Calculations on BrClI₄Rb₂W [I4mm] with DFT-r2SCAN yield an E_f of -1.10 eV per atom. With PET-OMAD-S (machine-learned potential), we obtain for Sc8Au6InSn [C2/m] an E_f of -0.76 eV per atom. Calculations on Hg₆SSeTe₄ [Cm] with PET-MAD-S 1.6 (machine-learned potential) yield an E_f of -0.21 eV per atom. With DFT-HSE06, we obtain for Cl₃TlZn [C2/m] an E_f of -1.24 eV per atom.